DFT results

According to PET-MAD-S 1.6 (machine-learned potential), Zr₄AlN₃ in No. 194 has an incompressibility of 163 GPa.
According to DFT (PBEsol), YSc₄GaN₆ in No. 65 has an incompressibility of 199 GPa.
According to SevenNet-l3i5 (machine-learned potential), CuAsO in No. 62 has an incompressibility of 61 GPa.
According to DFT (PBE), fluorite-type nickel disilicide has an incompressibility of 145 GPa.
As measured, GaAs (zincblende, F-43m) has a bulk modulus of 77 GPa. According to DFT (PBE), wurtzite gallium arsenide in No. 186 has an incompressibility of 62 GPa.
According to rigid-ion Morse (force field), SnGe₂SiO₈ in No. 35 has an incompressibility of 270 GPa.
At the PBE+D3(BJ) level, InGaTe₂ in No. 187 shows an incompressibility of 25 GPa.
According to r2SCAN meta-GGA, GaAlP₂ in No. 115 has an incompressibility of 89 GPa.
According to PET-OMat-S (machine-learned potential), V₂WCrN₂ in No. 99 has an incompressibility of 280 GPa.
At the GFN1-xTB (tight binding) level, SnSi₅C₆ in No. 5 shows an incompressibility of 195 GPa.
At the DFT (PBEsol) level, Al₃AsSb₂ in No. 156 shows an incompressibility of 58 GPa.
According to PET-MAD-S 1.6 (machine-learned potential), KLi₂BN₂ in No. 139 has an incompressibility of 61 GPa.
When Ge (Fd-3m) is measured, the bulk modulus is 77.2 GPa (isothermal). According to PET-OMAD-S (machine-learned potential), germanium (Ge) has an incompressibility of 64 GPa.
At the r2SCAN meta-GGA level, full-Heusler LiPd₂Ge shows an incompressibility of 134 GPa.
According to MACE-MPA-0 (machine-learned potential), CaZrO2S in P4/mmm has an incompressibility of 77 GPa.
According to PET-MAD-S 1.6 (machine-learned potential), NaCsGeF₆ in No. 216 has an incompressibility of 29 GPa.